transition-state theory on r²SCAN+rVV10 run on clean (111) surface of copper, pentakis(dimethylamido)tantalum adsorbed on a full inhibitor layer of aniline (bound by aniline → C6H6N* + ½ H2; 5.4 per nm²), 1.48 nm² cell, gas at 10 Pa (remark: not checked against measurements; with estimated vibrations) finished: log10 θeq of the intact molecule at 250 °C, neglecting reactions = -10.6
transition-state theory on r²SCAN+rVV10 run on OH-terminated amorphous HfO2 (6.7 OH nm⁻²), tetrakis(dimethylamido)hafnium adsorbed on a full inhibitor layer of pinacolborane (bound by HBpin + H* → BC6H12O2* + H2; 3.3 per nm²), 1.19 nm² cell, gas at 10 Pa (remark: not checked against measurements; one patch of a glass that a learned potential made; with estimated vibrations) finished: log10 θeq of the intact molecule at 250 °C, neglecting reactions = -9.6
transition-state theory on optB88-vdW//r²SCAN+rVV10 run on bare TiN(100) slab, trimethylgallium adsorbed on a full inhibitor layer of butanethiol (bound by BuSH → C4H9S* + ½ H2; 5.6 per nm²), 1.78 nm² cell, gas at 10 Pa (remark: not checked against measurements; its electronic state is in doubt; the reference layer relaxed to a lower form; with estimated vibrations) finished: log10 θeq of the intact molecule at 250 °C, neglecting reactions = -8.3
transition-state theory on rev-vdW-DF2//r²SCAN+rVV10 run on OH-terminated amorphous SiO2 (4.1 OH nm⁻²), MoO2Cl2 adsorbed on a full inhibitor layer of phenylphosphonic acid (bound by PhPO3H2 + OH* → PC6H6O3* + H2O; 3.4 per nm²), 1.45 nm² cell, gas at 10 Pa (remark: not checked against measurements; one patch of a glass that a learned potential made; the slab has a lower form; with estimated vibrations) finished: log10 θeq of the intact molecule at 400 °C, neglecting reactions = -7.7
transition-state theory on optB88-vdW//r²SCAN+rVV10 run on clean (110) surface of tungsten, (cyclopentadienyl)tris(dimethylamido)zirconium adsorbed on a full inhibitor layer of (dimethylamino)trimethylsilane (bound by SiMe3(NMe2) → SiC5H14N* + ½ H2; 2.0 per nm²), less one molecule per cell,, 1.48 nm² cell, gas at 10 Pa (remark: not checked against measurements; with estimated vibrations) finished: log10 θeq of the intact molecule at 250 °C, neglecting reactions = -2.0